Calculated properties

a-Fe$_{56}$B$_{24}$Y$_{11}$Si$_{9}$
functional: DFT-r2SCAN
remark: a learned potential made the glass
density (d): 6.212 g/cm³
mean coordination number (MCN): 11.3
mean bond distance: 2.543 Å
formation energy: -0.0932 eV/atom

a-Fe$_{64}$P$_{22}$Co$_{8}$Si$_{6}$
functional: DFT-r2SCAN
remark: a learned potential made the glass
density (d): 6.990 g/cm³
mean coordination number (MCN): 12.0
mean bond distance: 2.544 Å
formation energy: -0.162 eV/atom

a-Fe$_{55}$Nb$_{20}$Ta$_{13}$Si$_{12}$
functional: DFT-r2SCAN
remark: a learned potential made the glass
density (d): 9.104 g/cm³
mean coordination number (MCN): 12.5
mean bond distance: 2.709 Å
formation energy: 0.0144 eV/atom

non-crystalline Y$_{2}$O$_{3}$-doped Ta$_{2}$O$_{5}$ (22 mol% Y$_{2}$O$_{3}$)
functional: r2SCAN+rVV10
remark: a learned potential made the glass
density (d): 7.644 g/cm³
elastic modulus: 108 GPa
mean coordination of the cations: 6.08
mean bond distance: 2.066 Å
formation energy: -3.22 eV/atom

a-Co$_{54}$Fe$_{32}$B$_{14}$
functional: DFT-r2SCAN
remark: a learned potential made the glass
density (d): 8.086 g/cm³
mean coordination number (MCN): 12.4
mean bond distance: 2.473 Å
formation energy: 0.0268 eV/atom

a-Co$_{65}$Zr$_{20}$B$_{15}$
functional: DFT-r2SCAN
remark: a learned potential made the glass
density (d): 7.919 g/cm³
mean coordination number (MCN): 12.0
mean bond distance: 2.569 Å
formation energy: -0.110 eV/atom

non-crystalline SnO$_{2}$-Ga$_{2}$O$_{3}$ (molar ratio 85.7:14.3)
functional: r2SCAN+rVV10
remark: a learned potential made the glass
density (d): 6.359 g/cm³
elastic modulus: 137 GPa
mean coordination of the cations: 5.67
mean bond distance: 2.035 Å
formation energy: -1.80 eV/atom

non-crystalline Al$_{0.59}$Si$_{0.22}$Zr$_{0.19}$O$_{1.53}$N$_{0.12}$
functional: r2SCAN+rVV10
remark: a learned potential made the glass
density (d): 3.536 g/cm³
elastic modulus: 139 GPa
mean coordination of the cations: 4.72
mean bond distance: 1.862 Å
formation energy: -3.07 eV/atom

non-crystalline Al$_{2}$O$_{3}$-SiO$_{2}$-Sc$_{2}$O$_{3}$ (molar ratio 37:51.9:11.1)
functional: a learned potential
mass per unit volume: 2.780 g/cm³
atomic number density: 78.75 atoms/nm³
average cation CN: 4.457

non-crystalline HfO$_{2}$-La$_{2}$O$_{3}$-Y$_{2}$O$_{3}$ (molar ratio 73.4:20.9:5.7)
functional: r2SCAN+rVV10
remark: a learned potential made the glass
density (d): 7.906 g/cm³
elastic modulus: 115 GPa
mean coordination of the cations: 6.53
mean bond distance: 2.261 Å
formation energy: -3.77 eV/atom

amorphous Ni51N39W10
functional: DFT-r2SCAN
remark: a learned potential made the glass
density (d): 7.534 g/cm³
mean coordination number (MCN): 7.61
mean bond distance: 2.310 Å
formation energy: 0.0954 eV/atom

amorphous Al38La31Hf24Zr7 oxide
functional: r2SCAN+rVV10
remark: a learned potential made the glass
density (d): 6.131 g/cm³
elastic modulus: 120 GPa
mean coordination of the cations: 5.94
mean bond distance: 2.178 Å
formation energy: -3.57 eV/atom

amorphous Si52Al48 oxynitride with 48% N
functional: r2SCAN+rVV10
remark: a learned potential made the glass
density (d): 2.958 g/cm³
elastic modulus: 178 GPa
mean coordination of the cations: 4.18
mean bond distance: 1.780 Å
formation energy: -2.10 eV/atom

non-crystalline Si$_{0.58}$Al$_{0.42}$O$_{1.35}$N$_{0.3}$
functional: r2SCAN+rVV10
remark: a learned potential made the glass
density (d): 2.734 g/cm³
elastic modulus: 128 GPa
mean coordination of the cations: 4.12
mean bond distance: 1.724 Å
formation energy: -2.66 eV/atom

amorphous Si52Al30Y18 oxide
functional: r2SCAN+rVV10
remark: a learned potential made the glass
density (d): 3.167 g/cm³
elastic modulus: 97.0 GPa
mean coordination of the cations: 4.61
mean bond distance: 1.866 Å
formation energy: -3.19 eV/atom

amorphous Ga22In5Te73
functional: r2SCAN+rVV10
remark: a learned potential made the glass
density (d): 5.515 g/cm³
elastic modulus: 24.2 GPa
mean coordination number (MCN): 2.90
mean bond distance: 2.732 Å
formation energy: -0.174 eV/atom

amorphous Sn61Ga30In9 oxide
functional: r2SCAN+rVV10
remark: a learned potential made the glass
density (d): 6.366 g/cm³
elastic modulus: 138 GPa
mean coordination of the cations: 5.55
mean bond distance: 2.033 Å
formation energy: -1.82 eV/atom

amorphous Zn46In26Sn15Ga13 oxide
functional: r2SCAN+rVV10
remark: a learned potential made the glass
density (d): 6.237 g/cm³
elastic modulus: 113 GPa
mean coordination of the cations: 4.97
mean bond distance: 2.051 Å
formation energy: -1.72 eV/atom

non-crystalline Ta$_{2}$O$_{5}$-Al$_{2}$O$_{3}$-ZrO$_{2}$ (molar ratio 60.2:25:14.8)
functional: r2SCAN+rVV10
remark: a learned potential made the glass
density (d): 6.388 g/cm³
elastic modulus: 95.2 GPa
mean coordination of the cations: 5.30
mean bond distance: 1.936 Å
formation energy: -3.10 eV/atom

non-crystalline Ta$_{2}$O$_{5}$-Nb$_{2}$O$_{5}$-TiO$_{2}$ (molar ratio 30.8:23.1:46.2)
functional: r2SCAN+rVV10
remark: a learned potential made the glass
density (d): 5.660 g/cm³
elastic modulus: 100 GPa
mean coordination of the cations: 5.78
mean bond distance: 1.967 Å
formation energy: -3.04 eV/atom

non-crystalline Se$_{45}$Ge$_{32}$As$_{13}$S$_{10}$
functional: r2SCAN+rVV10
remark: a learned potential made the glass
density (d): 4.219 g/cm³
elastic modulus: 21.3 GPa
mean coordination number (MCN): 2.73
mean bond distance: 2.391 Å
formation energy: -0.154 eV/atom

amorphous Bi53La38Ti9 oxide
functional: r2SCAN+rVV10
remark: a learned potential made the glass
density (d): 7.185 g/cm³
elastic modulus: 49.7 GPa
mean coordination of the cations: 5.47
mean bond distance: 2.322 Å
formation energy: -2.42 eV/atom

a-Fe$_{64}$B$_{26}$Nb$_{10}$
functional: DFT-r2SCAN
remark: a learned potential made the glass
density (d): 7.372 g/cm³
mean coordination number (MCN): 11.9
mean bond distance: 2.480 Å
formation energy: -0.0151 eV/atom

amorphous Zr54Ti24Ni22
functional: DFT-r2SCAN
remark: a learned potential made the glass
density (d): 6.480 g/cm³
mean coordination number (MCN): 12.3
mean bond distance: 2.995 Å
formation energy: -0.0794 eV/atom

non-crystalline In$_{0.44}$Zn$_{0.31}$Sn$_{0.25}$O$_{1.47}$
functional: r2SCAN+rVV10
remark: a learned potential made the glass
density (d): 6.452 g/cm³
elastic modulus: 104 GPa
mean coordination of the cations: 5.29
mean bond distance: 2.091 Å
formation energy: -1.71 eV/atom

amorphous Si44Ca40Al16 oxide
functional: r2SCAN+rVV10
remark: a learned potential made the glass
density (d): 2.762 g/cm³
elastic modulus: 68.9 GPa
mean coordination of the cations: 4.87
mean bond distance: 2.038 Å
formation energy: -3.21 eV/atom

a-Fe$_{71}$B$_{16}$Ni$_{13}$
functional: DFT-r2SCAN
remark: a learned potential made the glass
density (d): 7.567 g/cm³
mean coordination number (MCN): 12.3
mean bond distance: 2.487 Å
formation energy: 0.0334 eV/atom

non-crystalline GeO$_{2}$-Bi$_{2}$O$_{3}$-SiO$_{2}$-TeO$_{2}$ (molar ratio 18.5:8.7:16.3:56.5)
functional: r2SCAN+rVV10
remark: a learned potential made the glass
density (d): 5.540 g/cm³
elastic modulus: 52.0 GPa
mean coordination of the cations: 4.45
mean bond distance: 1.975 Å
formation energy: -1.53 eV/atom

amorphous Ge6Sb6Te88
functional: r2SCAN+rVV10
remark: a learned potential made the glass
density (d): 5.736 g/cm³
elastic modulus: 19.9 GPa
mean coordination number (MCN): 2.43
mean bond distance: 2.825 Å
formation energy: 0.0951 eV/atom

non-crystalline HfO$_{2}$-Al$_{2}$O$_{3}$-Ta$_{2}$O$_{5}$-ZrO$_{2}$ (molar ratio 55.3:14.5:11.3:18.9)
functional: r2SCAN+rVV10
remark: a learned potential made the glass
density (d): 7.557 g/cm³
elastic modulus: 143 GPa
mean coordination of the cations: 6.00
mean bond distance: 2.037 Å
formation energy: -3.47 eV/atom

amorphous Si92Al8 oxynitride with 46% N
functional: r2SCAN+rVV10
remark: a learned potential made the glass
density (d): 2.772 g/cm³
elastic modulus: 165 GPa
mean coordination of the cations: 4.02
mean bond distance: 1.700 Å
formation energy: -2.01 eV/atom

amorphous Y51Zr29Lu12Ti8 oxide
functional: r2SCAN+rVV10
remark: a learned potential made the glass
density (d): 5.686 g/cm³
elastic modulus: 130 GPa
mean coordination of the cations: 6.33
mean bond distance: 2.219 Å
formation energy: -3.75 eV/atom